Computed values

[PBEsol] Y3PtAu2In3 (#157), neutral H in an interstitial position, 27-atom cell: average DOS within approximately ±0.4 eV of the Fermi level = 0.457 states/eV per atom